## reaction Ru(acac)2(CO)2* → Ru(CH3C(O)CHC(CH2)O)(acac)(CO)2* + H* on Ru(10-15), acac: acetylacetonate
harmonic transition-state theory on RPBE//rev-vdW-DF2 results
log10 of the backward rate constant in s⁻¹ (300 °C, per site at unit coverages): -5.0
log10 of the reaction probability per collision from the gas (300 °C): -14.3

## surface reaction IrH(CO)_ads → Ir(CO)_ads + H_ads on single-crystal Ir(111)
r2SCAN+rVV10//rev-vdW-DF2 results
remark: this method puts whole depositions too far uphill
reaction energy (each species adsorbed separately): 0.17 eV